We ran PBE+D3(BJ) on an isolated sheet of TaSSe (space group R3m) (4 layers) and found that its cleavage energy is 0.59 J m⁻².
When an isolated sheet of WSTe (space group P$\bar{3}$m1) (3 layers) is calculated with PET-OMAD-S+D3(BJ) (machine-learned potential), the cleavage energy is 0.96 J m⁻².
We ran r²SCAN+rVV10 on an isolated sheet of GeSb$_2$Te$_4$ (space group R3m) (1 layer) and found that its cleavage energy is 0.33 J m⁻².
We ran DFT-LDA on an isolated sheet of BN (space group P$\bar{6}$m2) (1 layer) (remark: doubtful: it includes the strain energy of another functional's geometry) and found that its cleavage energy is 0.16 J m⁻².
We ran PET-MAD-S 1.6+D3(BJ) (machine-learned potential) on an isolated sheet of WMoSe$_3$Te (space group Pmc2$_1$) (2 layers) and found that its cleavage energy is 0.45 J m⁻².
We ran r²SCAN+D3(BJ)-ATM on a sheet of delta-GaSe (space group P63mc) (2 layers) and found that its cleavage energy is 0.22 J m⁻².
We ran r²SCAN+D3(BJ) on an isolated sheet of ordered Sb$_2$Se$_{0.5}$Te$_{2.5}$ (space group P2/m) (1 layer) (remark: doubtful) and found that its cleavage energy is 0.32 J m⁻².
We ran MACE-MPA-0+D3(BJ) (machine-learned potential) on an isolated sheet of WSSe (space group P$\bar{3}$m1) (2 layers) and found that its cleavage energy is 0.47 J m⁻².
We ran PBE+D3(BJ) on an isolated sheet of NbSn$_3$S$_8$ (space group P$\bar{3}$m1) (1 layer) and found that its cleavage energy is 0.36 J m⁻².
When an isolated sheet of GeS$_2$ (space group P4$_2$/nmc) (4 layers) is calculated with PBE+D3, the cleavage energy is 0.27 J m⁻².
We ran SevenNet-0+D3(BJ) (machine-learned potential) on an isolated sheet of ordered In$_{0.5}$Ga$_{0.5}$Se (space group P3m1) (2 layers) and found that its cleavage energy is 0.30 J m⁻².
When a sheet of W4Se7S (space group R3m) (1 layer) is calculated with PBE+D3(BJ), the cleavage energy is 0.57 J m⁻².